## NiAu7 [Fm-3m, cubic]
r2SCAN results
average volume per atom: 16.7 Å³/atom